RPBE run on intergranular Ta in hcp Ru (Σ7 (0001) twist boundary), 0.75 solute atoms per nm² (remark: the same calculation in r2SCAN missed its lab check) finished: segregation energy at the most stable site, relative to the most stable site in bulk Ru (negative = bound) = -0.31 eV